Computed values

At the r2SCAN ΔSCF on r2SCAN+rVV10 geometries level, a Br atom (bonded to Ta; Br-Ta 2.40 Å) of intact adsorbed TaBr5 on α-cristobalite SiO₂(101) with 4.9 Q³ silanols/nm² (adsorbed at a surface density of 0.61 × 10¹⁴ per cm²) (remark: its lab check passed, but had no case like this) shows a Br 3d5/2 core ionization energy (relative to the vacuum level of the surface with no adsorbate, calibrated using one experimental peak) of 75.24 eV.